DFT results

Crystal & Method & Remark & ΔH_298K for the reaction [eV] \\
\hline
net deposition reaction NbBr$_{5}$ (g) + 13⁄8 Si$_{2}$H$_{6}$ (g) -> NbSi$_{2}$ (s) + 5⁄4 SiBr$_{4}$ (g) + 39⁄8 H$_{2}$ (g) & ωB97M-V with measured sublimation enthalpies and rev-vdW-DF2's formation energy of the solid & this method missed its lab check & -3.82 \\
molybdenum film growth reaction MoF$_{6}$(g) + 6 Zn(C$_{2}$H$_{5}$)$_{2}$(g) → Mo(s) + 6 Zn(C$_{2}$H$_{5}$)F(g) + 6 C$_{2}$H$_{4}$(g) + 3 H$_{2}$(g) & CCSD(T) with measured sublimation enthalpies & - & 0.91 \\